Computed values

| compound | space group | system | functional | remark | total magnetic moment per atom [μB per atom] |
|---|---|---|---|---|---|
| CrV$_2$CN$_2$ | I4/mmm | - | GGA-PBEsol | not the ground state | 0.18 |
| Mn$_5$C$_3$ | I4/mcm | fixed Mn$_5$B$_3$ cell | GGA-PBEsol | doubtful: a control may not isolate what it is meant to, or may not be quite as described | 0.84 |
| MnC₄N₆ (Mn(dca)2) | P4₂/mnm | - | GGA-PBEsol | not the ground state | 0.45 |
| Mn$_2$CuGe | P4/mmm | parallel (FM) spin order | SCAN+rVV10 | - | 1.52 |
| Pt2Co3Ni2Al7 | P2/m | +3% shear strain between [010] and [100] | vdW-DF2 | - | 0.17 |
| Co$_8$Ag | I4/mmm | fixed Ir$_8$Ag cell | GGA-PBEsol | - | 1.65 |
| RhCo$_3$Ag$_3$Au | P$\bar{4}$m2 | fixed RhCo$_3$Ag$_3$Cu cell | GGA-PBEsol | - | 0.75 |
| infinite-layer LaNiO$_2$ | - | under 5 GPa | OFR2 | - | 0.17 |